DFT results

r2SCAN molecular dynamics predicts that the N recoil in BN (hexagonal BN structure, atom with 3 B neighbours, 192 atoms at 0 K, lattice from r2SCAN+rVV10, recoil direction [1 -0.27 -0.73 -0.74] (64° from a bond), passing 0.7 Å from the B atom 4.0 Å along the path) has a maximum excursion d_max of the primary knock-on atom (PKA) following a recoil of 29.7 eV of 3.15 Å.

r2SCAN molecular dynamics predicts that the O recoil in Si₂N₂O (sinoite structure, axes c < b < a, PKA bonded to 2 Si, 200-atom supercell, 0 K, recoil about 3° off [001] and 79° from the nearest bond direction, impact parameter 0.2 Å to the O atom 4.8 Å ahead) (remark: may be off, as a trajectory didn't conserve energy well) has a maximum excursion d_max of the primary knock-on atom (PKA) following a recoil of 17.2 eV of 4.89 Å.

r2SCAN molecular dynamics predicts that the O recoil in InGaZnO₄ (layered, Ga/Zn-ordered structure, axes b < a < c, bonded to 3 In and 1 Zn, 182-atom cell at 0 K, kicked along [0.04 1 0.49], 31° from pointing at a bonded neighbour, on a line that passes 1.1 Å from the O atom 2.6 Å ahead) has a maximum excursion d_max of the primary knock-on atom (PKA) following a recoil of 11.9 eV of 1.19 Å and a maximum excursion d_max of the primary knock-on atom (PKA) following a recoil of 17.2 eV of 2.27 Å.